Simulation summary

Calculations on amorphous Si0.51Ti0.25La0.18Zr0.06O1.91 with r2SCAN+rVV10 (remark: a learned potential made the glass) yield a mass density ρm of 3.686 g/cm3, a modulus of elasticity in tension of 80.4 GPa, an average cation coordination number of 4.99, a bond length (mean) of 1.968 angstrom and a formation energy E_f of -3.24 eV per atom.
Calculations on amorphous Si0.59K0.3P0.11O1.605 with r2SCAN+rVV10 (remark: a learned potential made the glass) yield a mass density ρm of 2.296 g/cm3, a modulus of elasticity in tension of 39.3 GPa, an average cation coordination number of 4.79, a bond length (mean) of 2.131 angstrom and a formation energy E_f of -2.78 eV per atom.
Calculations on amorphous Zr0.59Nb0.23Bi0.18O2.025 with r2SCAN+rVV10 (remark: a learned potential made the glass) yield a mass density ρm of 5.933 g/cm3, a modulus of elasticity in tension of 110 GPa, an average cation coordination number of 6.25, a bond length (mean) of 2.135 angstrom and a formation energy E_f of -3.10 eV per atom.
With r2SCAN+rVV10, we obtain for amorphous Ge–P–Se–S (30 at.% Ge, 10 at.% P, 20 at.% Se and 40 at.% S) (remark: a learned potential made the glass) a mass density ρm of 3.316 g/cm3, a modulus of elasticity in tension of 23.9 GPa, a mean coordination of 2.68, a bond length (mean) of 2.281 angstrom and a formation energy E_f of -0.204 eV per atom.
Calculations on amorphous SiAlOxNy (Si:Al = 71:29, O:N = 30:70) with r2SCAN+rVV10 (remark: a learned potential made the glass) yield a mass density ρm of 2.970 g/cm3, a modulus of elasticity in tension of 207 GPa, an average cation coordination number of 4.10, a bond length (mean) of 1.762 angstrom and a formation energy E_f of -1.66 eV per atom.
With r2SCAN, we obtain for Fe0.81Ta0.05B0.14 glass (remark: a learned potential made the glass) a mass density ρm of 8.175 g/cm3, a mean coordination of 12.3, a bond length (mean) of 2.536 angstrom and a formation energy E_f of 0.0607 eV per atom.
With r2SCAN+rVV10, we obtain for amorphous Si45Y31Al24 oxynitride with 30% N (remark: a learned potential made the glass) a mass density ρm of 3.690 g/cm3, a modulus of elasticity in tension of 123 GPa, an average cation coordination number of 4.82, a bond length (mean) of 1.986 angstrom and a formation energy E_f of -2.70 eV per atom.
With r2SCAN+rVV10, we obtain for amorphous Ge0.2Te0.34S0.46 (remark: a learned potential made the glass) a mass density ρm of 3.936 g/cm3, a modulus of elasticity in tension of 17.6 GPa, a mean coordination of 2.44, a bond length (mean) of 2.396 angstrom and a formation energy E_f of -0.126 eV per atom.
Calculations on amorphous Ge0.34S0.66 with a learned potential yield a ρ_mass of 2.555 g/cm3, a number density of 33.56 atoms/nm³ and a mean coordination number ⟨r⟩ of 2.681.
Calculations on amorphous Hf61La39 oxide with r2SCAN+rVV10 (remark: a learned potential made the glass) yield a mass density ρm of 8.050 g/cm3, a modulus of elasticity in tension of 108 GPa, an average cation coordination number of 6.48, a bond length (mean) of 2.264 angstrom and a formation energy E_f of -3.75 eV per atom.
With r2SCAN+rVV10, we obtain for amorphous Ge0.29As0.41Te0.3 (remark: a learned potential made the glass) a mass density ρm of 5.232 g/cm3, a modulus of elasticity in tension of 28.9 GPa, a mean coordination of 3.00, a bond length (mean) of 2.565 angstrom and a formation energy E_f of 0.0908 eV per atom.
Calculations on amorphous Si54Al46 oxide with r2SCAN+rVV10 (remark: a learned potential made the glass) yield a mass density ρm of 2.588 g/cm3, a modulus of elasticity in tension of 83.7 GPa, an average cation coordination number of 4.15, a bond length (mean) of 1.703 angstrom and a formation energy E_f of -3.02 eV per atom.
Calculations on amorphous Ge0.18Si0.1As0.27S0.45 with a learned potential yield a ρ_mass of 3.087 g/cm3, a number density of 36.79 atoms/nm³ and a mean coordination number ⟨r⟩ of 2.797.
With r2SCAN, we obtain for Fe0.61Ta0.15B0.17C0.07 glass (remark: a learned potential made the glass) a mass density ρm of 9.512 g/cm3, a mean coordination of 12.0, a bond length (mean) of 2.522 angstrom and a formation energy E_f of 0.0418 eV per atom.
Calculations on amorphous Ti62Bi38 oxide with r2SCAN+rVV10 (remark: a learned potential made the glass) yield a mass density ρm of 6.130 g/cm3, a modulus of elasticity in tension of 87.3 GPa, an average cation coordination number of 5.65, a bond length (mean) of 2.103 angstrom and a formation energy E_f of -2.65 eV per atom.
Calculations on amorphous Ag0.15Te0.25Se0.6 with r2SCAN+rVV10 (remark: a learned potential made the glass) yield a mass density ρm of 5.581 g/cm3, a modulus of elasticity in tension of 22.1 GPa, a mean coordination of 2.94, a bond length (mean) of 2.635 angstrom and a formation energy E_f of 0.0648 eV per atom.
With r2SCAN, we obtain for Fe0.66Co0.1B0.24 glass (remark: a learned potential made the glass) a mass density ρm of 7.401 g/cm3, a mean coordination of 12.2, a bond length (mean) of 2.446 angstrom and a formation energy E_f of -0.00637 eV per atom.
Calculations on amorphous Ge0.18As0.27Te0.456S0.093 with a learned potential yield a ρ_mass of 4.898 g/cm3, a number density of 31.20 atoms/nm³ and a mean coordination number ⟨r⟩ of 2.713.
Calculations on amorphous Al0.63Si0.32Ti0.05O1.685 with r2SCAN+rVV10 (remark: a learned potential made the glass) yield a mass density ρm of 2.843 g/cm3, a modulus of elasticity in tension of 107 GPa, an average cation coordination number of 4.36, a bond length (mean) of 1.756 angstrom and a formation energy E_f of -3.09 eV per atom.
With a learned potential, we obtain for amorphous Ga–As–Se (10 at.% Ga, 40 at.% As and 50 at.% Se) a ρ_mass of 4.427 g/cm3, a number density of 34.88 atoms/nm³ and a mean coordination number ⟨r⟩ of 2.666.
With r2SCAN+rVV10, we obtain for amorphous Si0.54La0.4Sr0.06O1.74 (remark: a learned potential made the glass) a mass density ρm of 4.358 g/cm3, a modulus of elasticity in tension of 77.7 GPa, an average cation coordination number of 5.45, a bond length (mean) of 2.162 angstrom and a formation energy E_f of -3.36 eV per atom.
Calculations on amorphous Al0.42Y0.25Si0.2B0.13O1.6 with r2SCAN+rVV10 (remark: a learned potential made the glass) yield a mass density ρm of 3.428 g/cm3, a modulus of elasticity in tension of 104 GPa, an average cation coordination number of 4.68, a bond length (mean) of 1.911 angstrom and a formation energy E_f of -3.24 eV per atom.
Calculations on amorphous Ge0.5As0.19S0.31 with r2SCAN+rVV10 (remark: a learned potential made the glass) yield a mass density ρm of 4.239 g/cm3, a modulus of elasticity in tension of 45.8 GPa, a mean coordination of 3.19, a bond length (mean) of 2.402 angstrom and a formation energy E_f of -0.0517 eV per atom.
With r2SCAN+rVV10, we obtain for amorphous La50Ti35Sc15 oxide (remark: a learned potential made the glass) a mass density ρm of 5.299 g/cm3, a modulus of elasticity in tension of 99.3 GPa, an average cation coordination number of 6.42, a bond length (mean) of 2.285 angstrom and a formation energy E_f of -3.65 eV per atom.